Crystal & Symmetry & System & Theory & Remark & Result \\
\hline
CO* adlayer on Mo–Si-terminated tetragonal MoSi2(110) & - & 1.25 nm² cell & harmonic free energies on rev-vdW-DF2 & not checked against measurements; rough, and ignores reactions & equilibrium coverage (200 °C, under 10 Pa of CO) 5.6 per nm²; equilibrium coverage (300 °C, under 10 Pa of CO) 5.6 per nm²; equilibrium coverage (400 °C, under 10 Pa of CO) 5.6 per nm² \\
tetragonal copper dialuminide & I4/mcm & copper self-interstitial, in an open site, not as a dumbbell, lowest such form found & PBEsol + dilute-defect thermodynamics with r²SCAN vibrations & not checked against measurements & log10 of the equilibrium concentration per lattice site at 400 °C (stoichiometric crystal) -7.9; log10 of the equilibrium concentration per lattice site at 400 °C (0.2 at.% excess Al) -9.3; log10 of the equilibrium concentration per lattice site at 400 °C (0.2 at.% excess Cu) -6.5 \\
amorphous In-Ga-Zn-O (In:Ga:Zn = 2:3:1) & - & O atom (bonded to 3 In at 2.09 to 2.16 Å), defect-free, quenched sample 1 & HSE06 on r²SCAN geometries & such values missed their lab check; a learned potential made the glass & quadrupole coupling C_Q of ¹⁷O 3.93 MHz \\
β-ZrF4(100) & - & reaction Zr* + F* + Sn(acac)2(g) → Zr(acac)* + SnF(acac)(g) at a top Zr atom (originally bonded to 6 F), 1.54 nm² cell & RPBE//r²SCAN+rVV10 & not checked against measurements & reaction energy of the ligand's uptake -0.54 eV \\
N occupying the oxygen site in amorphous 1:4:1 In-Ga-Zn oxide & - & at an O site originally bonded to Ga at 1.80 Å, Ga at 1.81 Å, Ga at 2.03 Å & DD-PBE0 & a learned potential made the glass; not checked against measurements, and a related check on crystals missed; a single hole may be bound too weakly; one site in one model; includes a lasting rearrangement of the glass & transition level below conduction band (+1/0) 1.16 eV; transition level above valence band (+1/0) 2.80 eV \\
gaseous MnO2 & - & name: manganese dioxide & ωB97M-V//ωB97X-D3(BJ) & not checked against measurements; the double hybrid and the other functionals disagree; a ground state's spin is unsure & adiabatic ionization energy 10.29 eV \\
neutral Be atom interacting with a neutral Br atom in vacuum & - & lowest electronic state found, relative to the separate atoms & scalar-relativistic Hartree-Fock & not checked against measurements & interaction energy (0.1 Å apart) 9753.4 eV; interaction energy (0.125 Å apart) 6758.8 eV; interaction energy (0.15 Å apart) 4885.6 eV; interaction energy (0.2 Å apart) 2790.5 eV; interaction energy (0.25 Å apart) 1757.6 eV; interaction energy (0.3 Å apart) 1197.7 eV \\
the reaction W(CH3)* → W(CH2)* + H* on W(110) & - & - & RPBE//rev-vdW-DF2 & this method puts whole depositions too far uphill & reaction energy (each species adsorbed separately) 0.02 eV \\